DFT results

Experiment gives C60 (Fm-3m) a defect level below the conduction band of 0.3 eV (film, for O, acceptor-like recombination centre). We ran hybrid DFT (HSE06) on O on C's site in C [Fd-3m] (remark: the host's gap may be too narrow) and found that its transition level above valence band (+2/+1) is 0.34 eV, its transition level below conduction band (+2/+1) is 4.95 eV, its transition level above valence band (+1/0) is 2.02 eV, its transition level below conduction band (+1/0) is 3.28 eV, its transition level above valence band (0/-1) is 4.14 eV and its transition level below conduction band (0/-1) is 1.16 eV.